formula, space group, method, states at the Fermi level [per eV per atom]
CaCo4Sb12, Im-3, DFT-r2SCAN, 0.39
Sc3CuZn, Cmcm, DFT-r2SCAN, 0.67